First-principles data

Within LAK on r2SCAN geometries, Si-doped InSb (F-43m, 2.3×10²⁰ cm⁻³, 1.56% of Sb sites substituted) (periodic array of neutral dopants, at the undoped r2SCAN+rVV10 lattice, no spin-orbit coupling) (remark: the same calculation in HSE06 missed its lab check) is found to have a calculated change in the band gap on doping (between the host-like band edges) of -0.003 eV.
Within LAK on r2SCAN geometries, antimony-doped rutile GeO2 (P42/mnm), 2.08% Ge-site substitution, 7.5×10²⁰ cm⁻³ (periodic array of neutral dopants, at the undoped r2SCAN lattice, no spin-orbit coupling) (remark: the same calculation in HSE06 missed its lab check) is found to have a calculated change in the band gap on doping (between the host-like band edges) of -0.032 eV.
InGaZnO4 (R3m) with Tl on 6.25% of the Ga sites (7.7×10²⁰ cm⁻³) (crystal with Ga and Zn in separate layers, periodic array of neutral dopants, at the undoped r2SCAN lattice, no spin-orbit coupling) was studied in TASK on r2SCAN geometries (remark: the same calculation in HSE06 missed its lab check), where its calculated change in the band gap on doping (between the host-like band edges) equals -0.215 eV.
WSe2 (2H polytype, P63/mmc) containing 6.7×10²⁰ Zr atoms per cm³ on 4.17% of its W lattice sites (bulk layered crystal, periodic array of neutral dopants, at the undoped r2SCAN+rVV10 lattice, no spin-orbit coupling) was studied in r2SCAN on r2SCAN+rVV10 geometries (remark: the same calculation in HSE06 missed its lab check), where its calculated change in the band gap on doping (between the host-like band edges) equals -0.082 eV.
γ-InSe (R3m) doped with Cl on 2% of the Se sites (3.4×10²⁰ cm⁻³) (bulk layered crystal, periodic array of neutral dopants, site beside 3 In (in its layer's upper half, along z), at the undoped r2SCAN+rVV10 lattice, no spin-orbit coupling) was studied in LAK on r2SCAN+rVV10 geometries (remark: the same calculation in HSE06 missed its lab check), where its calculated change in the band gap on doping (between the host-like band edges) equals -0.031 eV.
Within r²SCAN, tantalum-doped cubic SrTiO3 (space group Pm-3m), 3.7% Ti-site substitution, 6.2×10²⁰ cm⁻³ (periodic array of neutral dopants, at the undoped r2SCAN lattice, no spin-orbit coupling) (remark: the same calculation in HSE06 missed its lab check; forms that distort the whole host were lower) is found to have a calculated change in the band gap on doping (between the host-like band edges) of 0.074 eV.
ZnO (space group P6_3mc) doped with 5.9×10²⁰ cm⁻³ of Mo replacing 1.39% of the Zn atoms (periodic array of neutral dopants, at the undoped r2SCAN lattice, site symmetry 3m, no spin-orbit coupling) was studied in r²SCAN (remark: the same calculation in HSE06 missed its lab check), where its calculated change in the band gap on doping (between the host-like band edges) equals -0.017 eV.
Within LAK on r2SCAN geometries, F-43m BAs with [Sn_B] = 1.1×10²¹ cm⁻³ (3.12% of B sites) (periodic array of neutral dopants, at the undoped r2SCAN lattice, no spin-orbit coupling) (remark: the same calculation in HSE06 missed its lab check) is found to have a calculated change in the band gap on doping (between the host-like band edges) of -0.128 eV.
Within HSE06 on r2SCAN+rVV10 geometries, 2H-WSe2 (P63/mmc) with O on 2.08% of the Se sites (6.7×10²⁰ cm⁻³) (bulk layered crystal, periodic array of neutral dopants, at the undoped r2SCAN+rVV10 lattice, no spin-orbit coupling) (remark: this method missed its lab check) is found to have a calculated change in the band gap on doping (between the host-like band edges) of 0.005 eV.
Ge:Be (Fd-3m, 3.12 at.% substitutional, N_Be = 1.4×10²¹ cm⁻³) (periodic array of neutral dopants, at the undoped r2SCAN lattice, no spin-orbit coupling, conduction band edge taken at L) was studied in r²SCAN (remark: the same calculation in HSE06 missed its lab check; the band edge that is followed isn't the host's outermost in this method), where its calculated change in the band gap on doping (between the host-like band edges) equals -0.043 eV.
Within LAK on r2SCAN+rVV10 geometries, MoTe2 (2H polytype, P63/mmc) containing 5.4×10²⁰ W atoms per cm³ on 4.17% of its Mo lattice sites (bulk layered crystal, periodic array of neutral dopants, at the undoped r2SCAN+rVV10 lattice, no spin-orbit coupling) (remark: the same calculation in HSE06 missed its lab check) is found to have a calculated change in the band gap on doping (between the host-like band edges) of 0.005 eV.
Within LAK on r2SCAN geometries, Hg-doped GaSb (F-43m, 5.5×10²⁰ cm⁻³, 3.12% of Ga sites substituted) (periodic array of neutral dopants, at the undoped r2SCAN+rVV10 lattice, no spin-orbit coupling) (remark: the same calculation in HSE06 missed its lab check) is found to have a calculated change in the band gap on doping (between the host-like band edges) of -0.084 eV.
Y-substituted GaN (P63mc, Ga-site dopant fraction 2.78%, dopant concentration 1.2×10²¹ cm⁻³) (periodic array of neutral dopants, at the undoped r2SCAN lattice, no spin-orbit coupling) was studied in TASK on r2SCAN geometries (remark: the same calculation in HSE06 missed its lab check), where its calculated change in the band gap on doping (between the host-like band edges) equals 0.094 eV.
Within LAK on r2SCAN geometries, F-43m AlAs with [Se_As] = 1.4×10²¹ cm⁻³ (6.25% of As sites) (periodic array of neutral dopants, at the undoped r2SCAN lattice, no spin-orbit coupling) (remark: the same calculation in HSE06 missed its lab check) is found to have a calculated change in the band gap on doping (between the host-like band edges) of 0.054 eV.
Within LAK on r2SCAN+rVV10 geometries, MoS2 (2H polytype, P63/mmc) containing 7.7×10²⁰ Cl atoms per cm³ on 2.08% of its S lattice sites (bulk layered crystal, periodic array of neutral dopants, at the undoped r2SCAN+rVV10 lattice, site symmetry m, no spin-orbit coupling) (remark: not checked against measurements; another form is close in energy, and other methods may prefer it; other states lie between the host-like edges) is found to have a calculated change in the band gap on doping (between the host-like band edges) of -0.013 eV.
silicon-doped GaAlAs2 (P-4m2) with [Si_Al] = 1.4×10²¹ cm⁻³ (12.5% of that sublattice) (ordered alloy, periodic array of neutral dopants, at the undoped r2SCAN lattice, no spin-orbit coupling) was studied in LAK on r2SCAN geometries (remark: the same calculation in HSE06 missed its lab check), where its calculated change in the band gap on doping (between the host-like band edges) equals -0.026 eV.
heavily Ce-doped In2O3 (Ia-3) with 3.12% substitution on the In sublattice (9.5×10²⁰ cm⁻³) (periodic array of neutral dopants, site beside 6 O, at the undoped r2SCAN lattice, site symmetry 2, no spin-orbit coupling) was studied in LAK on r2SCAN geometries (remark: the same calculation in HSE06 missed its lab check; another form is close in energy, and other methods may prefer it; dopant states pin the Fermi level, so the carrier count is an estimate), where its calculated change in the band gap on doping (between the host-like band edges) equals 0.144 eV.
F-43m GaSb with [Sn_Ga] = 1.1×10²¹ cm⁻³ (6.25% of Ga sites) (periodic array of neutral dopants, at the undoped r2SCAN+rVV10 lattice, no spin-orbit coupling) was studied in r²SCAN (remark: the same calculation in HSE06 missed its lab check), where its calculated change in the band gap on doping (between the host-like band edges) equals -0.018 eV.
InAlP2:Mg (P-4m2, [Mg] = 3.4×10²⁰ cm⁻³, 3.12% of Al sites) (ordered alloy, periodic array of neutral dopants, at the undoped r2SCAN lattice, no spin-orbit coupling) was studied in TASK on r2SCAN geometries (remark: the same calculation in HSE06 missed its lab check; the band edge that is followed isn't the host's outermost in this method), where its calculated change in the band gap on doping (between the host-like band edges) equals -0.014 eV.
α-Ga2O3 (R-3c) with a 4.17% H fraction on the O sublattice (2.6×10²¹ cm⁻³) (periodic array of neutral dopants, at the undoped r2SCAN lattice, no spin-orbit coupling) was studied in r²SCAN (remark: not checked against measurements; its carriers are neither clearly free nor bound), where its calculated change in the band gap on doping (between the host-like band edges) equals 0.401 eV.
In-substituted GaN (P63mc, Ga-site dopant fraction 2.78%, dopant concentration 1.2×10²¹ cm⁻³) (periodic array of neutral dopants, at the undoped r2SCAN lattice, no spin-orbit coupling) was studied in r²SCAN (remark: the same calculation in HSE06 missed its lab check), where its calculated change in the band gap on doping (between the host-like band edges) equals -0.052 eV.